DFT results

LaYPd5Ga2 in P4/mmm, neutral Pd interstitial, 36-atom cell, from the pure elements by r2SCAN+rVV10+SOC (remark: doubtful: it includes the strain energy of another functional's geometry) → defect formation energy 0.58 eV
Pd4Ag3Te in I4/mmm, neutral Ag-on-Pd antisite, 32-atom cell, from the pure elements by PET-MAD-S 1.6 (machine-learned potential) → defect formation energy 0.44 eV
RhAgF₅ in C2/c, monoclinic, neutral F vacancy (site 3 of 3), 28-atom cell, from the pure elements by r2SCAN → defect formation energy 3.16 eV
PtTiS₃Se in Cm, monoclinic, neutral Ti-on-Pt antisite, 36-atom cell, from the pure elements by HSE06+D3(BJ) (remark: doubtful: it includes the strain energy of another functional's geometry) → defect formation energy -2.97 eV
GaCo₂Ge in Fm3̄m, cubic, neutral Ga vacancy, 32-atom cell, from the pure elements by LDA (remark: doubtful) → defect formation energy 0.76 eV
Ni₉TiSb₂ in P4/mmm, tetragonal, neutral Ti-on-Ni antisite (site 4 of 4), 48-atom cell, from the pure elements by OFR2 (remark: doubtful: it includes the strain energy of another functional's geometry) → defect formation energy 0.28 eV
InZr₄SiC₂ in P6̄m2, hexagonal, neutral Zr-on-In antisite, 32-atom cell, from the pure elements by r2SCAN+D3(BJ)-ATM → defect formation energy 1.30 eV
YSc4Ir5 in P4/mmm, neutral Y-on-Sc antisite (8-fold site), 40-atom cell, from the pure elements by MS0 (remark: doubtful: it includes the strain energy of another functional's geometry) → defect formation energy 0.85 eV
BaMo6Te8 in R-3, neutral C interstitial, 30-atom cell, from the pure elements by PET-OMat-S (machine-learned potential) → defect formation energy 2.65 eV
Bi₂Pd₉Hf in P4/mmm, tetragonal, neutral interstitial N, 24-atom cell, from the pure elements by BLYP (remark: doubtful: it includes the strain energy of another functional's geometry) → defect formation energy 2.05 eV
Al₃Cu₂Ag₃ in P3m1, trigonal, neutral Al-on-Cu antisite (next to 3 Ag and 9 Cu), 32-atom cell, from the pure elements by WC (remark: doubtful: it includes the strain energy of another functional's geometry) → defect formation energy -0.97 eV
GaTa₃C₂ in P6₃/mmc, hexagonal, neutral C vacancy, 48-atom cell, from the pure elements by HSE06 (remark: doubtful: it includes the strain energy of another functional's geometry) → defect formation energy 1.98 eV
Ga₂In₃Sb₅ in Cm, monoclinic, neutral interstitial O, 30-atom cell, from the pure elements by r2SCAN+rVV10 → defect formation energy -1.54 eV
Hf2VPtN in P4/mmm, neutral Hf-on-V antisite, 30-atom cell, from the pure elements by TM (remark: doubtful: it includes the strain energy of another functional's geometry) → defect formation energy 0.24 eV
Y2AuZn7 in P-4m2, neutral Y vacancy, 30-atom cell, from the pure elements by HSE06 (remark: doubtful: it includes the strain energy of another functional's geometry) → defect formation energy 3.59 eV
Hf2ZrSn2Se10 in P-3m1, neutral Se vacancy (site 4 of 5), 45-atom cell, from the pure elements by r2SCAN+rVV10 (remark: doubtful: it includes the strain energy of another functional's geometry) → defect formation energy 3.50 eV